First-principles data

[DFT-PBEsol] GeSi2 [#12], (100)-oriented surface, H-terminated 11.7 Å slab: film thickness t between the outermost non-hydrogen atom centers = 9.678 Å, minimum pair distance r_min (H atoms omitted) = 2.345 Å
[DFT-r2SCAN] alpha-Sn, (111)-oriented surface, H-terminated 3.8 Å slab: film thickness t between the outermost non-hydrogen atom centers = 0.835 Å, minimum pair distance r_min (H atoms omitted) = 2.807 Å
[DFT-PBE] SnSi3 [R3m], (11-20) surface, 4.1 Å film, hydrogen-capped: film thickness t between the outermost non-hydrogen atom centers = 2.142 Å, minimum pair distance r_min (H atoms omitted) = 2.353 Å
[DFT-PBEsol] ordered Ge0.75Sn0.25 [#164], (10-10)-oriented surface, H-terminated 10.8 Å slab: film thickness t between the outermost non-hydrogen atom centers = 9.721 Å, minimum pair distance r_min (H atoms omitted) = 2.441 Å